First-principles data

At the HSE06 level, the (100) surface of ScBiS3 (space group P21/m) (6.1 Å film) shows a mean distance to the nearest neighbour of 2.542 Å, a distance between the film's outermost nuclei of 3.951 Å and a shortest distance between two atoms of 2.453 Å. According to r²SCAN, the (1 1 0) facet of La8AgCu2 (space group C2/m, no. 12) (14.9 Å film) has a mean distance to the nearest neighbour of 2.943 Å, a distance between the film's outermost nuclei of 14.41 Å and a shortest distance between two atoms of 2.802 Å.